crystal, system, method, remark, result
amorphous InGaZnO4 of low density (4.75 g/cm³), "O atom (neighbours Ga at 1.83 Å (which has 4 O), Zn at 1.98 Å (4 O), In at 2.18 Å (3 O); 3.72 Å from the defect) at an O vacancy (charge 0; the missing O was bonded to 3 In; nearest metals In at 1.9 Å, In at 2.0 Å, In at 3.0 Å, Zn at 3.3 Å and In at 3.6 Å)", DFT-r2SCAN, such values missed their lab check; a learned potential made the glass, oxygen-17 quadrupolar coupling C_Q 5.52 MHz; η_Q 0.40
aqueous half-reaction [Co(C2H3O2)(H2O)5]²⁺ + e⁻ ⇌ [Co(C2H3O2)(H2O)5]⁺, "ligand, in any protonation state: acetate", r²SCAN-D4/SMD//B3LYP-D4 with no outer waters and a literature proton hydration energy, the same calculation in ωB97M-V/SMD missed its lab check; the method's mean absolute error on like measurements is 0.26 V, E° vs SHE 1.41 V
HCl on clean In0.5Ga0.5As(110), "coverage 0.69 per nm², intact", RPBE-D3//r²SCAN+rVV10, "the same calculation in r2SCAN+rVV10 missed its lab check; the alloy is an ordered stand-in; at best metastable, as a reacted form is lower in r2SCAN+rVV10", "adsorption energy, negative when adsorption is favourable -0.40 eV"
"Al-doped m-Hf0.5Zr0.5O2 (P21/c), 12.5 cat% Al, with 3.12% compensating O vacancies", "clamped to the polar phase's (111) plane at +2% biaxial strain, in its own lowest orientation, one quasi-random Hf14Zr14Al4O62 cell", r²SCAN+rVV10, -, effective coordination number (ECN) of O 3.2; mean bond length at O sites 2.087 Å